Calculated properties

When MgAu4Al3 [I4/mmm] is calculated with DFT (r2SCAN), the imaginary part of the dielectric constant due to interband transitions at 3 eV is 5.4 and the imaginary part of the dielectric constant due to interband transitions at 5 eV is 2.6. When Pt4Sn [I4/m] is calculated with DFT (r2SCAN), the imaginary part of the dielectric constant due to interband transitions at 3 eV is 11 and the imaginary part of the dielectric constant due to interband transitions at 5 eV is 7.9. We ran DFT (r2SCAN) on C4H4BrN2NaO3 [C2/c] and found that its r2SCAN-calculated gap in the absence of spin-orbit effects is 3.56 eV. When K2BaPbBi2 [Pmc2_1] is calculated with r²SCAN+rVV10, the number of electrons in occupied 6p states per Pb atom is 2.5, the number of electrons in occupied 6s states per Bi atom is 1.8, the normalized first moment of the occupied Bi 6s projected density of states about the VBM is -10.31 eV, the number of electrons in occupied 6p states per Bi atom is 4.2 and the normalized first moment of the occupied Bi 6p projected density of states about the VBM is -1.58 eV. When Ti2VRh5 [Pbam] is calculated with DFT (r2SCAN), the Ti 3d PDOS at EF (states/eV/Ti atom) is 0.34, the V 3d PDOS at EF (states/eV/V atom) is 1.15 and the Rh 4d PDOS at EF (states/eV/Rh atom) is 0.39. We ran r²SCAN+U on Na2BaU2O7 [I4/mmm] and found that its elastic modulus c11 is 222 GPa, its elastic modulus c12 is 78.2 GPa, its elastic modulus c13 is 58.6 GPa, its elastic modulus c33 is 87.7 GPa, its elastic modulus c44 is 45.7 GPa and its elastic modulus c66 is 48.3 GPa. We ran DFT (r2SCAN) on Mn2Pd5Pt2 [P-1] and found that its elastic modulus c44 is 70.2 GPa, its elastic modulus c55 is 68.9 GPa, its elastic modulus c66 is 55.5 GPa, its elastic modulus c14 is -6.9 GPa, its elastic modulus c15 is 9.9 GPa and its elastic modulus c16 is 23.2 GPa. We ran DFT (r2SCAN) on Y2Cd3Pb3 [Pmmm] and found that its theoretical electronic band gap is 0.00 eV. When Sr3MnO5 [I4/mcm] is calculated with r²SCAN+U shifted to the HSE06 gap, the refractive index in the long-wavelength limit is 1.98, the clamped-ion dielectric permittivity ε(∞) is 3.93, the RI at 589 nm is 2.07, the birefringence in the long-wavelength limit is 0.098, the refractive-index anisotropy at 589 nm is 0.113 and the Abbe number Vd is 10. When Ba2CuSb2 [C2/m] is calculated with r²SCAN+rVV10, the small-sphere absorption in water over the 400–700 nm range is 13 μm²/μm³ and the small-sphere absorption in water over the 700–1350 nm range is 2.4 μm²/μm³. We ran DFT (r2SCAN) on Rh2Si [Fm-3m] and found that its nearest-neighbour bond length d(Rh–Si) is 2.41 Å. When IrPd2Zn5 [I4/mmm] is calculated with DFT (r2SCAN), the imaginary part of the dielectric constant due to interband transitions at 3 eV is 8.5 and the imaginary part of the dielectric constant due to interband transitions at 5 eV is 8.0. When NbI2Br2 [Immm] is calculated with r²SCAN+rVV10, the abs(CQ) for Br is 89.0 MHz and the highest nuclear quadrupole resonance frequency of bromine is 44.9 MHz. We ran DFT (r2SCAN) on CaCuAl3 [I4mm] and found that its avg. Bader charge (Ca) is 1.36 e, its avg. Bader charge (Cu) is -2.19 e and its avg. Bader charge (Al) is 0.27 e. When BaNi2Ir [R-3m] is calculated with DFT (r2SCAN), the bulk elastic modulus is 95 GPa. We ran DFT (r2SCAN) on SrMgSF2 [P4mm] and found that its ΔE(VB1–VB2) is 0.00 eV. We ran DFT (r2SCAN) on HfZrAu6 [Pmm2] and found that its imaginary part of the dielectric constant due to interband transitions at 0.5 eV is 44, its imaginary part of the dielectric constant due to interband transitions at 0.75 eV is 29, its imaginary part of the dielectric constant due to interband transitions at 1 eV is 26, its imaginary part of the dielectric constant due to interband transitions at 1.25 eV is 25, its imaginary part of the dielectric constant due to interband transitions at 1.5 eV is 21 and its imaginary part of the dielectric constant due to interband transitions at 2 eV is 16. When C10H8ClN [Pca21] is calculated with r²SCAN+rVV10, the conduction-band effective mass is 4.80 m_e. When CaVSi2O7 [C2] is calculated with r²SCAN+U, the electron effective mass at 2° from the normal to the ab plane is 4.7 m_e, the effective mass of electrons at an angle of 2° to the crystallographic a axis is 12 m_e and the electron effective mass along [010] is 14 m_e. We ran r²SCAN shifted to the HSE06 gap+SOC on RbPb2LaBr8 [P2/m] and found that its refractive index in the long-wavelength limit is 1.98, its clamped-ion dielectric permittivity ε(∞) is 3.94, its RI at 589 nm is 2.08, its birefringence in the long-wavelength limit is 0.074, its refractive-index anisotropy at 589 nm is 0.086 and its Abbe number Vd is 13. We ran DFT (r2SCAN) on La2Ag4Zn5 [Fmmm] and found that its lightness (L*) is 81, its a* value is -2, its CIE 1976 b* coordinate is 5 and its CIELAB chroma is 6. When ZrTa2Ga [Cmcm] is calculated with DFT (r2SCAN), the width of the energy range where the principal components of Re ε differ in sign is 0.00 eV and the mean interband ε″ (800–2500 nm) is 37. We ran DFT (r2SCAN) on Gd2IrPb [P4/mmm] and found that its avg. Bader charge (Gd) is 1.41 e, its avg. Bader charge (Ir) is -1.80 e and its avg. Bader charge (Pb) is -1.01 e. When Sc5PdAg4 [P4/mmm] is calculated with DFT (r2SCAN), the DOS at EF is 0.66 per eV per atom. We ran r²SCAN+U on ZnCoP2O7 [P-1] and found that its elastic modulus c11 is 224 GPa, its elastic modulus c12 is 84.7 GPa, its elastic modulus c13 is 27.2 GPa, its elastic modulus c22 is 218 GPa, its elastic modulus c23 is 41.3 GPa and its elastic modulus c33 is 95.1 GPa. We ran DFT (r2SCAN) on RbBaBiO4 [I4mm] and found that its mean Bader atomic volume of rubidium is 23.8 Å3, its mean Bader atomic volume of barium is 25.4 Å3, its mean Bader atomic volume of bismuth is 12.5 Å3 and its mean Bader atomic volume of oxygen is 15.5 Å3. When Y2Br3 [C2/m] is calculated with r²SCAN+SOC, the valence-band spin splitting Δv is 0.00 meV, the α (VB spin splitting) is 0.00 eV Å, the spin-orbit-induced spin splitting in the conduction band is 0.00 meV and the conduction-band spin-splitting coefficient α is 0.00 eV Å. When La2CoAgC [P4/mmm] is calculated with DFT (r2SCAN), the magnetic moment per atom is 0.00 μ_B/atom. When NaCuOsO5 [C2/c] is calculated with DFT (r2SCAN), the heat of formation is -1.13 eV per atom. When Y3Pd3Al [Cmcm] is calculated with DFT (r2SCAN), the small-sphere absorption in water over the 400–700 nm range is 30 μm²/μm³ and the small-sphere absorption in water over the 700–1350 nm range is 4.8 μm²/μm³. We ran DFT (r2SCAN) on Na2Cu2PaSe4 [C2/m] and found that its energy above hull (E_hull) is 32 meV/atom, its E_coh is 4.05 eV per atom, its density is 5.82 g/cm3 and its E_form (SOC) is -1.111 eV per atom. We ran hybrid DFT (HSE06) on BaLa2CoO5 [Immm] and found that its theoretical Eg^dir is 3.08 eV.